Simulation summary

We ran r²SCAN on Hg2CdSTe2 (Cm) and found that its mean distance from the Cd site to its first shell of neighbours is 2.534 Å.